Crystal  Space group  Case  Theory  Result
HgIn4Sb4Se  No. 160  in the HgIn4Sb4S lattice  hybrid DFT (HSE06)  calculated smallest direct gap 0.235 eV
SrLiSeF  No. 129  -  DFT (PBEsol)  effective mass of electrons 0.47 mₑ